According to PBEsol with the coupling to phonons, Nb2ZrC3 [I4/mmm, no. 139] has a Sommerfeld coefficient γ of 8.11 mJ/(mol K²).
According to r2SCANh, InLa2N3 [C2/c, no. 15] has a computed least direct gap of 2.67 eV, a computed band gap with spin-orbit coupling of 2.67 eV, a density of 6.95 g/cm³ and an energy above competing phases of 44 meV/atom.
At the r2SCAN meta-GGA level, BaSr3Sc2Ga2O10 [P1] shows an electronic permittivity by r2SCAN of 3.73.
At the phonons at Γ and the response to a field (r2SCAN+rVV10) level, rhombohedral Bi2Te3 [R-3m] (temperature: 300, bands: hse06, carriers: holes, doping: 19) shows a static permittivity, as AMSET was given it of 73.5 and a polar phonon's effective energy of 16 meV.
At the r2SCAN meta-GGA level, the (0001) surface plane of Ta2Sc5B12 [R-3m, no. 166] shows a work function of 4.0 eV.
According to G₀W₀@r2SCAN (with r2SCAN's spin-orbit coupling added), Ba2Ge [Pnma, no. 62] has a computed least direct gap by G0W0 with spin-orbit coupling of 0.33 eV and a computed excess of the least direct gap over the band gap by G0W0 with spin-orbit coupling of 0.00 eV.
According to r2SCAN's bands fitted to HSE06's (with spin-orbit coupling), rock-salt InN [Fm-3m] has a band gap of the bands used, in HSE06 with spin-orbit coupling of 0.96 eV.
At the r2SCAN meta-GGA level, the (101) surface plane of indium tellurate (In2TeO6) [P42/mnm, no. 136] shows a surface energy of 1.4 J/m2.
According to Boltzmann equation in r2SCAN+rVV10, GeSiB5 [C2, no. 5] (temperature: 300) has a mean lattice thermal conductivity in r2SCAN with dispersion forces at 300 K of 70.2 W/(m K), a lattice thermal conductivity in its worst direction at 300 K by the Boltzmann equation in r2SCAN of 62.15 W/(m K), a ratio of the best direction's lattice thermal conductivity to the worst's at 300 K by the Boltzmann equation in r2SCAN of 1.23, a mean width of the phonons, as a share of their frequency, at 300 K by the Boltzmann equation in r2SCAN of 0.39 % and a share of the lattice thermal conductivity that is tunnelling between modes at 300 K by the Boltzmann equation in r2SCAN of 0.20 %.
At the r2SCAN+U level, V2TiO7 [P21/c, no. 14] shows a bulk modulus of 42 GPa.
According to r2SCAN meta-GGA, V3O4 [I-43m, no. 217] has a density of 4.91 g/cm³, an energy above competing phases of 88 meV/atom and a cohesive energy of 6.09 eV/atom.
At the r2SCAN+rVV10 level, InPSe2S2 [C2, no. 5] shows a shear modulus of 13 GPa and a Young's modulus of 34 GPa.
According to Meep, on r2SCAN with the gap of HSE06, ReO3-type uranic oxide has a wire-grid extinction ratio at 248 nm of 37.1 dB and a wire-grid transmittance at 248 nm of 44 %.
According to r2SCAN meta-GGA, LaHfN2 [R-3m] has a formation energy of -1.8 eV/atom.
At the r2SCAN meta-GGA level, BeZrSi [P63/mmc, no. 194] shows a phonon-limited resistivity at 300 K along the best direction in r2SCAN of 14.10 μΩ cm, a ratio of the highest to the lowest resistivity by direction in r2SCAN of 1.06, a phonon-limited resistivity at 77 K by Ziman's formula in r2SCAN of 1.23 μΩ cm, a rise of the phonon-limited resistivity with temperature at 300 K in r2SCAN of 0.437 % per K, a Drude lifetime of the electrons at 300 K in r2SCAN of 48.9 fs and a plasma energy in r2SCAN of 2.61 eV.
According to r2SCAN meta-GGA, the (0001) surface plane of IrReY2BaH12 [R3m, no. 160] (remark: may be polar) has a surface energy of 0.5 J/m2.